gas-phase reaction Ir(Me-amd)(chd) → Ir(chd) + Me-amd, Me-amd: N,N'-dimethylacetamidinato, chd: 1,3-cyclohexadiene; ωB97M(2)//PBE0-D3(BJ) (remark: not checked against measurements); DH_298 (bond dissociation enthalpy): 498.3 kJ/mol
gas-phase reaction AlPhCl2 → AlCl2 + Ph; ωB97M(2)//PBE0-D3(BJ) (remark: not checked against measurements); DH_298 (bond dissociation enthalpy): 399.5 kJ/mol
gas-phase reaction AlBr3(PMe3) → AlBr3 + PMe3; CCSD(T)//PBE0-D3(BJ); DH_298 (bond dissociation enthalpy): 150.0 kJ/mol
gas-phase reaction SiEt(NMe2)3 → Si(NMe2)3 + Et; CCSD(T)//PBE0-D3(BJ); DH_298 (bond dissociation enthalpy): 369.4 kJ/mol
the gas-phase reaction BCl3(py) → BCl3 + pyridine, py: pyridine; ωB97M(2)//PBE0-D3(BJ) (remark: this method missed its lab check); DH_298 (bond dissociation enthalpy): 114.4 kJ/mol
gas-phase reaction SiH3(hmds) → SiH3 + hmds, hmds: bis(trimethylsilyl)amido; ωB97M-V//PBE0-D3(BJ) (remark: not checked against measurements); DH_298 (bond dissociation enthalpy): 454.3 kJ/mol; reaction Gibbs energy, ΔrG, at T = 298 K and p = 1 bar: 398 kJ/mol; reaction Gibbs energy, ΔrG, at T = 500 K and p = 1 bar: 360 kJ/mol; reaction Gibbs energy, ΔrG, at T = 700 K and p = 1 bar: 322 kJ/mol
gas-phase reaction GaCl2(NHMe) → GaCl2 + NHMe; PBE0-D3(BJ) (remark: not checked against measurements); DH_298 (bond dissociation enthalpy): 318.0 kJ/mol; entropy change of the reaction at 298 K and 1 bar: 173 J/(mol K)
gas-phase reaction Pt(PF3)3 → Pt(PF3)2 + PF3; r2SCAN-D4//PBE0-D3(BJ) (remark: not checked against measurements); DH_298 (bond dissociation enthalpy): 144.8 kJ/mol